Calculated properties

| crystal | symmetry | method | HSE06 band gap volume deformation potential [eV] | dE_g/d ln V of the lowest direct gap (HSE06) [eV] |
|---|---|---|---|---|
| Cs₂NiPt₂Se₄ | Fmmm, no. 69 | HSE06 under pressure (with r2SCAN+rVV10's cells and pressures) | 1.34 | 2.24 |
| Cu₂MgAl₂Te₅ | C2, no. 5 | HSE06 under pressure (with r2SCAN's cells and pressures) | -4.85 | -4.85 |